Calculated properties

Q: What does optB88-vdW//r2SCAN+rVV10 give for the reaction RuCp2 → C10H9Ru* + H* (by C-H scission; RuCp2 = bis(cyclopentadienyl)ruthenium) at a full inhibitor layer of acetic acid (bound by AcOH → C2H3O2* + ½ H2; 6.7 per nm²), less one molecule per cell, on clean Cu(111) surface (slab cell with a surface area of 1.48 nm²) (remark: not checked against measurements; an unconfirmed saddle; the inhibitors move aside, over an unknown barrier)?
A: The transition-state energy relative to the separated reactants is 2.02 eV, the activation energy from the adsorbed state is 2.76 eV and the increase in TS energy caused by the inhibitor, relative to the uninhibited surface, each at its best site is 1.62 eV.

Task: estimate the r2SCAN+rVV10 result for the reaction Ru(dmbd)(CO)3 → Ru(dmbd)(CO)2* + CO* (Ru(dmbd)(CO)3 = tricarbonyl(2,3-dimethylbutadiene)ruthenium) at a full inhibitor layer of ethanol (bound by EtOH → C2H5O* + ½ H2; 6.7 per nm²) on bare (100) face of TiN (slab cell with a surface area of 1.78 nm²) (remark: not checked against measurements; an unconfirmed saddle).
Answer: transition-state energy relative to the separated reactants 1.57 eV, activation energy from the adsorbed state 2.01 eV and increase in TS energy caused by the inhibitor, relative to the uninhibited surface, each at its best site 2.56 eV

Task: estimate the HSE06-D3(BJ)//r2SCAN+rVV10 result for the reaction O-H* + HfCp(OMe)3 → O-Hf(C5H5)(OMe)2* + MeOH (HfCp(OMe)3 = (cyclopentadienyl)trimethoxohafnium) at a full inhibitor layer of (dimethylamino)trimethylsilane (bound by SiMe3(NMe2) + H* → SiC3H9* + C2H7N; 2.8 per nm²), less one molecule per cell, on amorphous SiO2 with 4.1 OH per nm² (1.45 nm² cell) (remark: not checked against measurements; one patch of a glass that a learned potential made; the slab has a lower form).
Answer: transition-state energy relative to the separated reactants -0.58 eV, activation energy from the adsorbed state 0.19 eV, increase in TS energy caused by the inhibitor, relative to the uninhibited surface, each at its best site 0.59 eV, ΔE, separated reactants → adsorbed products -1.17 eV and overall energy change of reaction from isolated reactants to isolated products -0.63 eV

Task: estimate the HSE06-D3(BJ)//r2SCAN+rVV10 result for the reaction O-H* + Ru(tmm)(CO)3 → O-Ru(CO)3(tmm·H)* (Ru(tmm)(CO)3 = tricarbonyl(trimethylenemethane)ruthenium) at a full inhibitor layer of aniline (bound by aniline + OH* → C6H6N* + H2O; 4.5 per nm²), less one molecule per cell, on amorphous Al2O3 with 7.2 OH per nm² (1.11 nm² cell) (remark: not checked against measurements; a surface atom is drawn up, over an unknown barrier; from a constrained structure, not a true saddle; one patch of a glass that a learned potential made; the slab has a lower form).
Answer: transition-state energy relative to the separated reactants 3.46 eV, activation energy from the adsorbed state 4.00 eV and increase in TS energy caused by the inhibitor, relative to the uninhibited surface, each at its best site 2.80 eV